[DFT-r2SCAN] Ti vacancy in a stack of monoclinic ZrO2(010) between TiN(001) electrodes with 5.5 more O per nm², site in the electrode's interface layer (interface 1), CN(N) = 5, CN(O) = 1, 9.2×10¹³ cm⁻² (remark: one site in one model): d_min(O–N) across the vacancy = 2.88 Å